Crystal & Symmetry & System & Method & Remark & Result \\
\hline
calcium copper oxide CaCu$_2$O$_3$ & Pmmn & point defect Mg$_{Cu}$, 1 out of 16 & WC & - & density of states within about 0.4 eV of the Fermi level 0.295 states/eV per atom \\
scandium palladium antimonide Sc$_3$Pd$_{12}$Sb & P4/mmm & point defect Vac$_{Pd}^{×}$ (site 5 of 5), simulation box of 32 atoms & r²SCAN+SOC & - & density of states within about 0.4 eV of the Fermi level 0.466 states/eV per atom \\
TaWMo2N4 & C2 & neutral N vacancy (next to 3 Mo, 2 Ta and 1 W), 24-atom cell & r²SCAN & - & density of states within about 0.4 eV of the Fermi level 0.396 states/eV per atom \\
1T-ZrTe$_2$ & P$\bar{3}$m1 & point defect Pb$_{Zr}$, with 11.1% lead & rVV10 & - & density of states within about 0.4 eV of the Fermi level 0.393 states/eV per atom \\
cobalt nickel silicide CoNiSi & Pnma & point defect Mo$_{Co}$, with 12.5% molybdenum & WC & - & density of states within about 0.4 eV of the Fermi level 0.843 states/eV per atom \\
Au-Ag-In-Sn compound Au$_2$AgIn$_2$Sn & P$\bar{4}$m2 & point defect Sn$_{Ag}^{×}$, simulation box of 24 atoms & LDA & doubtful & density of states within about 0.4 eV of the Fermi level 0.330 states/eV per atom \\
Pd-Sn compound Pd$_5$Sn & Cmmm & point defect Vac$_{Pd}^{×}$ (site 1 of 3), simulation box of 36 atoms & MS-PBEl & - & density of states within about 0.4 eV of the Fermi level 0.732 states/eV per atom \\
Mg-Y-Cu compound Mg$_2$YCu$_9$ & C2/m & point defect Cu$_{Mg}^{×}$, simulation box of 36 atoms & r²SCAN & - & density of states within about 0.4 eV of the Fermi level 0.400 states/eV per atom \\
Mn-Co-Pt-Ni compound Mn$_2$Co$_3$PtNi$_2$ & Cmmm & - & AM05+SOC & - & density of states within about 0.4 eV of the Fermi level 1.516 states/eV per atom; largest spin moment on one atom 3.036 μB; largest orbital moment on one atom, in size 0.082 μB \\
Pt2In3 & P-3m1 & Ta substituting for In (6-fold site), 1 in 18 & SCAN+rVV10 & - & density of states within about 0.4 eV of the Fermi level 0.270 states/eV per atom \\
barium lanthanum sulfide Ba$_3$LaS$_4$ & P2/c & point defect Vac$_{Ba}^{×}$ (site 3 of 3), simulation box of 32 atoms & GGA-PBEsol & - & density of states within about 0.4 eV of the Fermi level 0.233 states/eV per atom \\
MoPt3 & P63/mmc & - & r²SCAN+rVV10 & - & density of states within about 0.4 eV of the Fermi level 0.725 states/eV per atom \\